DFT results

We ran DD-PBE0 on HSE06 geometries on sulfur incorporated on the phosphorus sublattice adjacent to oxygen incorporated on the phosphorus sublattice (S_P–O_P) in zincblende indium phosphide [F-43m, No. 216] (charge +1, spin 1/2, about Cs symmetry, nucleus: In with 1 O at 2.30 Å and 3 P at 2.57 to 2.59 Å, 3.74 Å from the atom with the most spin, mean of 2 alike) (remark: this charge is never the stable one; the isotropic part lacks core polarization) and found that its isotropic part of the ¹¹⁵In hyperfine interaction is 565 MHz and its axial hyperfine parameter b for indium-115 (with A∥ = a + 2b) is 22.2 MHz.
We ran DD-PBE0 on HSE06 geometries on silicon incorporated on the indium sublattice adjacent to molybdenum incorporated on the indium sublattice (Si_In–Mo_In) in bixbyite indium oxide [Ia-3, No. 206] (charge +2, spin 1, on the In site with 6 O at a mean 2.19 Å and the In site with 6 O at a mean 2.19 Å, about C1 symmetry, nucleus: In with 6 O at 2.16 to 2.33 Å, 3.41 Å from the atom with the most spin) (remark: the isotropic part lacks core polarization) and found that its isotropic part of the ¹¹⁵In hyperfine interaction is 82.8 MHz and its axial hyperfine parameter b for indium-115 (with A∥ = a + 2b) is 1.34 MHz.